According to r2SCAN ΔSCF on r2SCAN+rVV10 geometries, an O atom (in ClMoO2; bonded to Mo) of the adsorbed product of the step MoO2Cl2 → MoO2Cl* + Cl* on bare (010) face of beta-Ga2O3 (surface coverage 0.73 nm⁻²) (remark: not checked against measurements; the surface is metastable, as it has a lower form; the product may have lower forms; less sure, as electrons probably drifted into a level that the hole pulls down) has an O 1s core-level shift (CLS) from the line of O bound to Mo in gas-phase MoO2Cl2 of -1.04 eV and a screening contribution to the O 1s binding energy shift with respect to O bound to Mo in gaseous MoO2Cl2 of -1.41 eV.